Calculated properties

Formula	Symmetry	Case	Method	Remark	Result	lab value
ruthenium tetroxide	C2/c	-2% biaxial strain in the (100) plane	r2SCAN+D3(BJ)	doubtful	hole effective mass (harmonic mean over directions) 2.269 m0	-
Cd2SbPO6	Cmcm	on the lattice of Mg2SbPO6	PBEsol	doubtful	hole effective mass (harmonic mean over directions) 1.910 m0	-
barium aluminum tantalate	Fm-3m	-	PBEsol	doubtful	hole effective mass (harmonic mean over directions) 1.180 m0	-
Cu2CdSiS2Se2	C2	-	r²SCAN	-	hole effective mass (harmonic mean over directions) 0.457 m0; Hill shear modulus 28.54 GPa; Hill Young's modulus EH 75.88 GPa; polycrystalline Poisson's ratio ν (Hill average) 0.329; polycrystalline longitudinal sound velocity 4.774 km/s	-
Li2HgGeS2Se2	Fmm2	-1% biaxial strain in the (001) plane	r²SCAN	doubtful	hole effective mass (harmonic mean over directions) 1.044 m0	-
LiAcFeH6	P3m1	-0.5% uniaxial strain along [0001]	r²SCAN	doubtful	hole effective mass (harmonic mean over directions) 7.155 m0	-
IrAsTe	Pca21	-	mBJ	-	hole effective mass (harmonic mean over directions) 0.354 m0	-
rhombohedral bismuth ferrite	-	+2.25% shear strain between [1-100] and [0001]	PBEsol	-	hole effective mass (harmonic mean over directions) 2.857 m0; highest spin moment of any atom 3.609 μB; total energy per atom referenced to zero strain 0.702 meV atom⁻¹; shear component of the stress tensor 0.807 GPa	unstrained BiFeO3 (R3c): ordered moment = 3.75 μB (for Fe)